{"formula": "low-density amorphous InGaZnO4 (4.75 g/cm³)", "case": "O atom (bonded to 4 Zn; 2.70 Å from the defect) at an O vacancy holding one H (charge +1; as H on metal; the missing O was bonded to 2 In and 1 Zn; nearest metals In at 2.1 Å, Zn at 2.5 Å, In at 2.6 Å, Zn at 2.9 Å and Zn at 3.7 Å)", "xc": "DFT (r2SCAN)", "remark": "such values missed their lab check; a learned potential made the glass", "C_Q (e²qQ/h) of ¹⁷O [MHz]": 2.32, "EFG asymmetry parameter η": 0.61}